ordered Ga<sub>0.5</sub>Al<sub>0.5</sub>BN<sub>2</sub> [#8] (ε<sub>biax</sub> = -1.6% in the (100) plane) was studied in DFT (r2SCAN), where its E<sub>strained</sub> − E<sub>unstrained</sub> equals 8.751 meV atom⁻¹ and its ⟨σ<sub>∥</sub>⟩ (tension positive) equals -10.40 GPa. Mg2SiO4 [P-3m1] (-2.4% uniaxial strain along [1-100]) was studied in rigid-ion Morse (force field), where its E<sub>strained</sub> − E<sub>unstrained</sub> equals 2.268 meV atom⁻¹ and its tension-positive uniaxial stress equals -2.947 GPa. Within hybrid DFT (HSE06), ordered Sn<sub>0.25</sub>Ge<sub>0.75</sub>S<sub>0.5</sub>Se<sub>0.5</sub> [#160] (ε<sub>biax</sub> = -0.5% in the (0001) plane) (remark: doubtful: it relaxed to a cell whose proportions differ from the given one's by over 8%) is found to have an E<sub>strained</sub> − E<sub>unstrained</sub> of 0.245 meV atom⁻¹ and a ⟨σ<sub>∥</sub>⟩ (tension positive) of -0.324 GPa. Within DFT (r2SCAN), HfNb2N [P4/nmm] (+1% biaxial strain in the (001) plane) is found to have an E<sub>strained</sub> − E<sub>unstrained</sub> of 2.730 meV atom⁻¹ and a ⟨σ<sub>∥</sub>⟩ (tension positive) of 2.847 GPa. Within non-SCC DFTB (tight binding), stishovite (SiO2) [P42/mnm] (-3% uniaxial strain along [100]) is found to have an E<sub>strained</sub> − E<sub>unstrained</sub> of 6.619 meV atom⁻¹ and a tension-positive uniaxial stress of -9.460 GPa. ordered Cd<sub>0.2</sub>Zn<sub>0.8</sub>Se [#160] (ε<sub>biax</sub> = -1.5% in the (0001) plane) was studied in PET-MAD-S 1.6 (machine-learned potential), where its E<sub>strained</sub> − E<sub>unstrained</sub> equals 3.742 meV atom⁻¹ and its ⟨σ<sub>∥</sub>⟩ (tension positive) equals -1.727 GPa. Within PET-MAD-S 1.6 (machine-learned potential), As<sub>2</sub>Mo [#12] (ε<sub>biax</sub> = -1.6% in the (001) plane) is found to have an E<sub>strained</sub> − E<sub>unstrained</sub> of 6.957 meV atom⁻¹ and a ⟨σ<sub>∥</sub>⟩ (tension positive) of -4.214 GPa. ordered In<sub>0.5</sub>Ga<sub>0.5</sub>Te [#140] (-1.5% axial strain in the [100] direction) was studied in hybrid DFT (HSE06), where its E<sub>strained</sub> − E<sub>unstrained</sub> equals 0.697 meV atom⁻¹ and its tension-positive uniaxial stress equals -0.476 GPa.